PBEsol ΔSCF on r2SCAN geometries run on diamond cubic Si (Fd-3m), Se on Si's site next to Te on Si's site, charge +2, atom: Si with 3 Si at 2.34 to 2.35 Å and 1 Se at 2.40 Å, 2.4 Å from the defect (remark: such values missed their lab check; one k-point can split like atoms by about 0.3 eV; the frozen core may make Si's shifts 10 to 20% too large; less sure, as charge may have moved towards the hole) finished: Si 2p core-level shift (CLS) referenced to the ideal bulk crystal = 1.13 eV
HSE06 on r2SCAN+rVV10 geometries run on polar orthorhombic (Pca21) ZrO2 with Nd on 6.25% of the cation sites and compensating vacancies on 1.56% of the O sites, (001) film at 0% biaxial strain, one quasi-random Zr30Nd2O63 cell, lowest unconstrained path found for polarization reversal in 32 formula units (remark: not checked against measurements) finished: ferroelectric switching energy barrier = 19.6 meV per formula unit
DFT (r2SCAN) run on amorphous 3:1:1 indium-gallium-zinc oxide, In atom (bonded to 6 O; 3.57 Å from the defect) at interstitial H (charge -1; as H on metal; nearest metals Zn at 1.6 Å, Ga at 1.8 Å, In at 3.1 Å, In at 3.3 Å and In at 3.3 Å) (remark: such values missed their lab check, which had only other elements; a learned potential made the glass; usually not the lowest form at this charge) finished: ¹¹⁵In NMR quadrupolar coupling parameter C_Q = -133 MHz, quadrupolar asymmetry = 0.53
RPBE run on a regular Si-O bond near the interface of SiO2 on Si0.75Ge0.25(001) strained to Si, 0.8 Å into the amorphous SiO2 from interface 1, total charge 0, reaction: Si-O + HF → Si-F + H-O (remark: one path at one site in one model; not checked against measurements) finished: forward reaction barrier = 1.64 eV, activation energy for the reverse reaction, E_a,r = 0.30 eV, ΔE = E_final − E_initial = 1.34 eV